* Cmcm ScGe(010) on Pnma LaLuO3(100): r²SCAN+rVV10 (remark: this method failed a lab check: work of separation) work of separation (WoS) 1.50 J/m2
* C2/m BiSe2(100) grown on P4mm PbTiO3(100): r²SCAN+rVV10 work of separation (WoS) 0.68 J/m2, shortest nearest-neighbor distance across the interface 2.30 Å, interface dipole potential step ΔV 1.09 eV